Computed values

DFT-PBEsol predicts that a Lu-on-Y substitution (Lu_Y) (next to 4 P) in Y4AsP2 [P2_1/m] (1 in every 16 substituted) has an energy of substitution of 0.32 eV. DFT-r2SCAN gives C substituting for N (site 2 of 3) in Ti2W3N5 [P-6m2] (1 in 20) an energy of substitution of 0.95 eV. DFT-r2SCAN gives a Li-on-Be substitution (Li_Be) in SrBeF4 [P2_1/c] (1 in every 8 substituted) an energy of substitution of 5.57 eV. DFT-HSE06 gives a Co-on-Ni substitution (Co_Ni) (4-fold site) in CaLa2Ni4Ga2 [C2/m] (1 in every 12 substituted) an energy of substitution of 1.25 eV. MS1 predicts that an Ag-on-Mg substitution (Ag_Mg) in Mg2Ti3AlS8 [R-3m] (1 in every 4 substituted) (remark: doubtful: it includes the strain energy of another functional's geometry) has an energy of substitution of 1.79 eV. DFT-r2SCAN predicts that an O-on-S substitution (O_S) (site 4 of 7) in In8SeS7 [Pm] (1 in every 14 substituted) has an energy of substitution of -1.07 eV. rVV10 gives In substituting for Tl in SrTl2O2 [R-3m] (1 in 14) an energy of substitution of -0.15 eV. DFT (LDA) gives a Br-on-Te substitution (Br_Te) in Cd5S3Te2 [Cm] (1 in every 6 substituted) (remark: doubtful: it includes the strain energy of another functional's geometry) an energy of substitution of -0.18 eV. DFT-PBEsol predicts that a Cd-on-Ga substitution (Cd_Ga) (site 3 of 3) in Ga3AlAs4 [P2_1] (1 in every 12 substituted) has an energy of substitution of 0.66 eV. r2SCAN+rVV10 predicts that an O-on-C substitution (O_C) in TaMo4CN4 [P3m1] (1 in every 4 substituted) has an energy of substitution of -0.52 eV. r2SCAN+SOC gives a Sb-on-Se substitution (Sb_Se) (2-fold site) in Ag2TeSe4 [Pbam] (1 in every 16 substituted) (remark: doubtful: it includes the strain energy of another functional's geometry) an energy of substitution of -0.44 eV. DFT-HSE06 gives a Sb-on-W substitution (Sb_W) in NiWO4 [P2/c] (1 in every 4 substituted) (remark: not the ground state) an energy of substitution of 5.06 eV.